Calculated properties

monoclinic SrCa3Zr4N8 in No. 12 by HSE06 (remark: doubtful: the cell and its end members may not have kept one structure) → excess enthalpy over a mechanical mixture of Imma CaZrN2 and Imma SrZrN2 31.28 meV/atom